We ran r2SCAN+rVV10 on indium aluminum nitride (InAl₄N₅) (space group P2₁) and found that its V/N is 11.2 Å³ per atom.
When Th₃Ni₄In₁₃ intermetallic (space group Pm3̄n) is calculated with r2SCAN meta-GGA, the energy width of the hyperbolic regime is 0.00 eV, the chroma in the L*a*b* color space is 3, the perceptual lightness L* is 81, the CIELAB a* is 2, the CIELAB b* is 1 and the smallest eigenvalue of the plasma frequency tensor is 2.26 eV.
We ran r2SCAN meta-GGA on bcc Hf (non-spin-polarized) and found that its formation enthalpy is 0.21 eV/atom.
When sodium scandium titanium oxide (NaScTi₁₅O₃₂) (space group Pm) is calculated with B3LYP, the V/N is 12.0 Å³ per atom.